Computed values

r²SCAN gives vacancy-assisted aluminum migration in tantalum nitride (P-62m) (on Ta's site, paired with a vacancy of Ta) a QTAIM (Bader) net atomic charge of Al at the saddle point of 2.42 e, a m_Al at the TS of 0 Bohr magnetons, a relaxation volume at the saddle point of -1.9 Å3 and a shortest Al-N interatomic distance at the saddle point of 1.91 angstrom.

r²SCAN on r²SCAN+rVV10 geometries predicts that a surface Al atom (bonded to 3 N and F; 1.8 Å below the adsorbate-free surface's top heavy atom; Al-N 1.87 to 1.93 Å, Al-F 1.91 Å) beside intact adsorbed Hf(NMe2)4 on partially F-terminated AlN(0001) (three F to every four top Al atoms) (coverage 1.00 per nm²) (remark: the slab has an unscreened polarization field; partly dissociated, with a bond stretched by over 18%; a bond of the surface opens) has a Bader charge on Al in the ground state of 2.43 e and a q_Bader(Al) with the core hole (hole charge included) of 2.66 e.

r²SCAN on r²SCAN+rVV10 geometries gives a surface Al atom (bonded to 9 Al, and to Co of the adsorbate; 0.2 Å above the adsorbate-free surface's top heavy atom; one of 3 alike) beside the adsorbed product of the step CoCp(CO)2 → Co(C5H5)(CO)* + CO* on bare Al(111) surface (coverage 0.91 per nm²) (remark: the product may have lower forms) a Bader charge on Al in the ground state of 0.54 e, a q_Bader(Al) with the core hole (hole charge included) of -0.92 e and a CLS_max − CLS_min for Al 2p3/2 over like atoms (initial state) of 0.11 eV.